Simulation summary

Q: What does ωB97X-D3(BJ) give for gaseous RhF2(NH2)⁺ (quartet, cation of: amidodifluororhodium) (remark: a ground state's spin is unsure)?
A: The shortest distance from the central rhodium atom to a ligand fluorine atom is 1.787 Å, the maximum centre-to-ligand Rh–F distance is 1.799 Å, the distance between the rhodium and nitrogen atoms is 1.918 Å, the F–Rh–F valence angle is 172 deg, the smallest F–Rh–N bond angle is 87 deg and the θ<sub>max</sub>(F–Rh–N) is 101 deg.